Computed values

Calculations on an O atom (bonded to 1 Ga and 2 Zn at 1.80 to 1.97 Å) in amorphous InGaZnO4 of low density (4.75 g/cm³) (defect-free, quenched sample 1) with HSE06 on r²SCAN geometries (remark: such values missed their lab check; a learned potential made the glass) yield a quadrupole coupling C_Q of ¹⁷O of -5.45 MHz.